Formula  Space group  Method  Near-Fermi-level density of states (DOS, window half-width ≈ 0.2 eV) [states/eV per atom]  Fermi-surface average of v_F [10⁵ m/s]  Voigt–Reuss–Hill shear modulus [GPa]  Hill Young's modulus E_H [GPa]  Energy relative to the R3m phase [meV atom⁻¹]  ν_VRH
BSe  P63/mmc  rev-vdW-DF2  0.194  10.25  82.26  194.4  1133  0.182